GGA-PBEsol predicts that Zr$_{2}$TiSnS$_{8}$ (zirconium titanium tin sulfide) [C2/c, No. 15] (remark: doubtful: it includes the strain energy of another functional's geometry) has an energy relative to the C2/m order with 67% unlike pairs of -2.893 meV/atom.